- silicon carbide [F-43m, no. 216], (111) coherent twin boundary, rotation twin, in-plane biaxial strain of −2%: r2SCAN dilatation normal to the fault plane 0.007 Å, fault-induced potential step ΔV (electron potential energy), crossing towards the cation face 0.108 eV
- zinc sulphide [F-43m, no. 216], (111) coherent twin boundary, rotation twin, in-plane biaxial strain of −2%: r2SCAN dilatation normal to the fault plane 0.008 Å, fault-induced potential step ΔV (electron potential energy), crossing towards the cation face 0.001 eV
- boron arsenide [F-43m, no. 216], antiphase boundary with (112) as its boundary plane, mean value for two symmetry-inequivalent boundaries: r2SCAN dilatation normal to the fault plane 0.025 Å